Within r2SCAN+rVV10, [AlMe2Cl]2 adsorbed on bare Cu(111) (non-dissociative adsorption, θ = 0.67 nm⁻²) (remark: this method missed its lab check; at best metastable, as a reacted form is lower in r2SCAN+rVV10) is found to have an adsorption energy E_ads (negative = exothermic) of -0.71 eV. the reaction SiI3N(C(CH3)(NCH3))(CH3)* → Me-amd* + SiI3* on Sc/Si-terminated ScSi(010) (axes c < a < b) (Me-amd: N,N'-dimethylacetamidinate) was studied in r2SCAN+rVV10//rev-vdW-DF2 (remark: the same calculation in rev-vdW-DF2 missed its lab check; it probably has a faster way to split; only an estimate, as no saddle converged; a reactant or product has no intact minimum), where its transition-state energy relative to the gas-phase reactant equals -1.71 eV.